rVV10 run on BiAsSe3 (space group R3m) finished: bulk modulus = 41 GPa
HSE06 run on Ag4CuIn (space group Amm2), (010) surface, 8.8 Å film finished: work function = 3.93 eV
PBEsol run on (100) intermetallic CoPtCu surface (space group I4mm, no. 107), film thickness 6.7 Å finished: density of states within about 0.2 eV of the Fermi level = 1.080 states/eV per atom, spin polarisation near the Fermi level = -62.51 %, largest spin moment on one atom = 1.963 μB
PBEsol run on intermetallic MnFeAl2 (space group Cmcm, no. 63) finished: volume = 12.0 Å³ per atom